According to HSE, Y2Ni2Te (P-6m2) has an E_f of -0.85 eV/atom.

At the r²SCAN+D4+SOC level, BiSbSe₂Te (Cm) shows an E_f of -0.26 eV/atom.